Calculated properties

r2SCAN meta-GGA run on Mg4Pd (space group I41/a, no. 88) finished: reflectance at 450 nm = 83 %, reflectance at 550 nm = 86 %, reflectance at 633 nm = 86 %, reflectance at 650 nm = 86 %
r2SCAN meta-GGA run on Mg2Rh2PdZn5 (space group P4/mbm, no. 127) finished: reflectance at 450 nm = 43 %, reflectance at 550 nm = 53 %, reflectance at 633 nm = 57 %, reflectance at 650 nm = 58 %
r2SCAN meta-GGA run on Y3PtGa3Si2 (space group P-62m, no. 189) finished: reflectance at 450 nm = 56 %, reflectance at 550 nm = 51 %, reflectance at 633 nm = 52 %, reflectance at 650 nm = 52 %
r2SCAN meta-GGA run on Nb4Ni2N (space group Fd-3m) finished: reflectance at 450 nm = 51 %, reflectance at 550 nm = 54 %, reflectance at 633 nm = 55 %, reflectance at 650 nm = 56 %
r2SCAN meta-GGA run on TbPd2Ga (space group Pnma, no. 62) finished: reflectance at 450 nm = 50 %, reflectance at 550 nm = 51 %, reflectance at 633 nm = 55 %, reflectance at 650 nm = 55 %
r2SCAN meta-GGA run on La2Ni2Ga (space group P4/mbm, no. 127) finished: reflectance at 450 nm = 57 %, reflectance at 550 nm = 57 %, reflectance at 633 nm = 56 %, reflectance at 650 nm = 56 %
r2SCAN meta-GGA run on NbPdSi (space group Pnma, no. 62) finished: reflectance at 450 nm = 50 %, reflectance at 550 nm = 53 %, reflectance at 633 nm = 52 %, reflectance at 650 nm = 53 %
r2SCAN meta-GGA run on AuCu3-type UIn3 finished: reflectance at 450 nm = 62 %, reflectance at 550 nm = 66 %, reflectance at 633 nm = 66 %, reflectance at 650 nm = 65 %